Simulation summary

wurtzite AlN (P63mc), Ca on Al's site next to interstitial H, charge +1, spin 1/2, about C1 symmetry, nucleus: Al with 4 N at 1.86 to 1.90 Å, 1.9 Å from the atom with the most spin; DFT-HSE06; ²⁷Al nuclear quadrupole coupling constant (NQCC) 6.53 MHz; η 0.51; spin density integrated over the atom's Voronoi cell -0.004 electrons; atomic s spin population ρs (PAW sphere) -0.003 electrons; local p-channel spin population (PAW-sphere projection) -0.006 electrons; d-orbital spin population in the atom's PAW sphere 0.003 electrons